{"formula": "cubic TiPdNi4", "sg": "#216", "case": "+2.4% uniaxial strain along [001]", "xc": "r²SCAN", "calculated bandgap [eV]": 0.0}
{"formula": "tetragonal Rb2SbSeCl5", "sg": "#107", "xc": "HSE06", "R(589 nm) [%]": 9.483, "589 nm refractive index": 1.885, "extinction coefficient k at 589 nm": 0.079, "193 nm refractive index": 2.349, "extinction coefficient k at 193 nm": 0.149}
{"formula": "tetragonal W2SO5", "sg": "#99", "case": "+1.2% shear strain between [001] and [110]", "xc": "HSE06", "calculated minimum direct energy gap [eV]": 1.806, "strain energy Es [meV per atom]": 0.063, "shearing stress (τ) [GPa]": 0.075}
{"formula": "hexagonal RbKHgSb", "sg": "#187", "xc": "PET-OMAD-S (machine-learned potential)", "ΔEf [eV per atom]": -0.3}
{"formula": "tetragonal ErAgTe2", "sg": "#113", "case": "at 4 GPa", "xc": "CHGNet 0.3.0 (machine-learned potential)", "remark": "doubtful: it relaxed to a cell whose proportions differ from the given one's by over 8%", "average volume per atom [Å³/atom]": 28}
{"formula": "hexagonal CoNiPt2", "sg": "#187", "xc": "MACE-MPA-0 (machine-learned potential)", "average volume per atom [Å³/atom]": 14}
{"formula": "triclinic ordered Hf0.5Ti0.5ZrO", "sg": "#1", "xc": "PBEsol", "average volume per atom [Å³/atom]": 15}
{"formula": "hexagonal ordered Cu5Al0.5In0.5", "sg": "#189", "xc": "PBEsol", "electronic DOS in a window of about ±0.4 eV centered on the Fermi energy [states/eV per atom]": 0.282}
{"formula": "monoclinic Ba3IrO6", "sg": "#12", "xc": "MACE-MPA-0 (machine-learned potential)", "average volume per atom [Å³/atom]": 18}
{"formula": "tetragonal Ru2NiAl2", "sg": "#107", "xc": "PBEsol", "electronic DOS in a window of about ±0.2 eV centered on the Fermi energy [states/eV per atom]": 1.094}
{"formula": "rhombohedral Ni3Tl2SeS", "sg": "#160", "xc": "HSE06", "remark": "doubtful: it includes the strain energy of another functional's geometry", "ΔEf [eV per atom]": -0.3}
{"formula": "tetragonal Sc2FeSn4Ge2", "sg": "#139", "xc": "r²SCAN", "calculated bandgap [eV]": 0.0}
{"formula": "Sc3TlO", "sg": "Pm-3m", "xc": "LAK", "ΔEf [eV per atom]": -1.4}
{"formula": "Ba2PdIn7", "sg": "P-4m2", "xc": "PBEsol", "ΔEf [eV per atom]": -0.4}
{"formula": "rhombohedral LaGaH6", "sg": "#166", "xc": "optB86b-vdW", "ΔEf [eV per atom]": -0.2}
{"formula": "rhombohedral NiHf", "sg": "#166", "xc": "MACE-MPA-0 (machine-learned potential)", "average volume per atom [Å³/atom]": 17}